Computed values

[HSE06 on r²SCAN geometries] InGaZnO4 in the amorphous state, O atom (bonded to 1 In, 2 Ga and 1 Zn; 2.64 Å from the defect) at an O vacancy holding two H (charge 0; as two H on metals; the missing O was bonded to 2 Ga and 1 Zn; nearest metals Ga at 1.7 Å, Ga at 1.9 Å, Zn at 2.0 Å, Zn at 3.8 Å and In at 3.9 Å) (remark: such values missed their lab check; a learned potential made the glass): ¹⁷O quadrupolar coupling constant C_Q = 3.23 MHz